Calculated properties

formula & space group & case & method & result \\
\hline
ordered Hf₀.₂₅Zr₀.₇₅N & P6̄m2, hexagonal & - & PET-OMAD-S (machine-learned potential) & atomic volume 11.6 Å3/atom \\
ordered AlP₀.₂₅As₀.₇₅ & Cm, monoclinic & (010) surface, 9.9 Å thin film & DFT-PBEsol & ionization potential 5.54 eV \\